crystal & symmetry & method & theoretical E$_{gap}$ [eV] & measured \\
\hline
corundum-type In2O3 & R-3c & WC & 0.86 & band gap 3.0 eV (corundum type, approximate) \\
NbTaP$_{4}$ & Cm & hybrid DFT (HSE06) & 0.00 & - \\